Calculated properties

1. In-Gd co-doped h-BN-like AlN (12.5% In, 12.5% Gd of cation sites), constrained to be planar, no applied stress, one SQS realization with cell contents Al36In6Gd6N48: r2SCAN+rVV10 effective coordination number (ECN) of N 3.9, d_mean(N), bond length 1.989 Å
2. a-In-Zn-O (cation ratio In:Zn = 1:1), O atom (bonded to 2 In and 2 Zn; to 4 Zn without the defect; 1.55 Å from the defect) at an O vacancy with one H 4.2 Å away (charge +1; as H on metal; the missing O was bonded to 3 In and 1 Zn; the metals nearest to the vacant site are In at 2.0 Å, In at 2.3 Å, In at 2.5 Å, Zn at 2.6 Å and Zn at 2.6 Å): LAK on r2SCAN geometries (remark: such values missed their lab check; a learned potential made the glass) C_Q (e²qQ/h) of ¹⁷O -1.80 MHz
3. loss of one O atom from adsorbed MoO2F2 to the Mo(110) surface, leaving MoOF2* and O*, at a CO precoverage of 10.7 per nm², A = 1.12 nm²: harmonic transition-state theory on rev-vdW-DF2 (remark: this method missed its lab check on clean surfaces' barriers; the layer rearranges into a higher form than its reference, and a lower one may exist; may be too fast, as any rise to the separated fragments isn't counted) log10 of the forward rate coefficient in s⁻¹ at 200 °C 0.3, log10 of the forward rate coefficient in s⁻¹ at 300 °C 2.4, log10 of the forward rate coefficient in s⁻¹ at 400 °C 3.9
4. fluorinated monoclinic ZrO2(001), with 7.5 bridging F per nm², C atom (in C3H9Si; bonded to 3 H and Si; C-Si 1.86 Å; one of 2 alike) of reacted SiMe3Cl (split into C3H9Si (on O) and Cl (on Zr)), coverage 0.93 per nm²: r2SCAN ΔSCF on r2SCAN+rVV10 geometries (remark: not checked against measurements; other products may be lower) ΔE_B(C 1s) relative to C bound to one Si and 3 H in gaseous (CH3)3SiCl -0.98 eV, initial-state contribution to the C 1s core-level binding-energy shift relative to C bonded to 3 H and Si in gaseous SiMe3Cl 0.07 eV, final-state (screening) part of the C 1s shift relative to C bonded to 3 H and Si in gaseous SiMe3Cl -1.05 eV
5. baddeleyite-type HfO2, silicon-tungsten pair (SiHf–WHf), spin magnetic moments of 1 and 2 μB in charge states +1 and 0, respectively, metastable in charge state 0: HISS + one-dimensional multiphonon theory with HSE06 coupling (remark: from an extrapolated curve; other routes probably dominate; such values missed their lab check badly, and real capture can be far faster) electron capture cross-section σ_n at 300 K via direct multiphonon emission, defect charge q = +1 before capture 4.3e-16 cm²
6. bare CoSi2(111), ending in a Si-Co-Si trilayer, ordered monolayer of the carboxylic acid C5H10O2 (R-COOH → RCOO* + ½ H2, R = butyl), 4.1 molecules per nm², 2 per cell: BEEF-vdW on rev-vdW-DF2 geometries (remark: this kind of calculation missed its lab check; such changes were mostly too negative) work function shift relative to the uncoated surface -2.53 eV
7. the second transition state in the aqueous cleavage of the B-O bond of B(OH)2-OSi(OH)3 (a cluster model of borosilicate glass) by OH⁻, 1 further explicit water, etchant at 1 mol/L, associative path; at this point: B-O breaks: ωB97M-V/SMD//B3LYP-D4 Wiberg bond index of the B–O bond to the leaving group 0.23, IAO partial charge of the central B 0.92 e, IAO-derived partial atomic charge on the O being displaced -1.06 e
8. ScAl (Pm-3m, cubic), osmium diffusion via vacancies, Al-site species + V_Al pair, chemical-potential range cut off by elemental precipitation or spontaneous vacancies, stability against other compounds not imposed: PBEsol on r2SCAN geometries (remark: the same calculation in r2SCAN missed its lab check; diffusion in real samples may be far faster) activation energy of diffusion with equilibrium vacancies, Sc-rich 3.29 eV, activation energy of diffusion with equilibrium vacancies, Al-rich 4.23 eV
9. SiO2 on Si(001) under 1.5% biaxial tension, O atom (bonded to 2 Si at 1.63 to 1.70 Å with an angle of 148°; 2.2 Å from the defect's centre; 1.8 Å into the Si from the interface) at a Si vacancy (charge 0; 2.1 Å into the Si from the interface) in a stack: HSE06 hybrid DFT (remark: one small model of the interface; atoms move off their sites) ground-state intrinsic atomic orbital (IAO) charge on the oxygen atom -0.90 e
10. RhCl(CO)2 on C2H5-precovered Rh(111) (5.0 C2H5/nm²), A = 1.01 nm²: RPBE//rev-vdW-DF2 (remark: the same calculation in rev-vdW-DF2 missed its lab check on clean surfaces; the layer rearranges into a higher form than its reference, and a lower one may exist) ΔE_ads (negative for stable adsorption) 0.03 eV, change in adsorbate binding energy from the clean surface (positive = weakened, negative = strengthened) 1.96 eV
11. pristine Ge(100) in the p(2×2) asymmetric-dimer structure, band of the antisymmetric C-H stretch of CH3 bonded to N (2 modes per cell) at the reacting site after the step SiMe3(NMe2) → SiMe3* + NMe2*, simulation cell of 1.3 nm²: r2SCAN+rVV10 (remark: the product may have lower forms) ω_harm (lowest mode of the band) 3062 cm-1, highest harmonic frequency in the band 3078 cm-1
12. splitting in aqueous solution, by the F⁻ anion with the NH4⁺ cation, of the Si–N bond in the Si(NHSiH3)(NH2)2-NHSiH3 cluster used to model silicon nitride, associative mechanism, 3 additional explicit waters, preformed etchant complex at 1 mol/L: PBE0-D3(BJ)/SMD//B3LYP-D4 (remark: this method missed its lab check; the change with temperature is unreliable; probably overstates the barrier, as another protonated group would leave first; ωB97M-V's Si-N barriers are far below those from measured etch rates) log10 of the Eyring rate constant per bond (s⁻¹) at 80 °C and 1 M preassociated etchant 4.1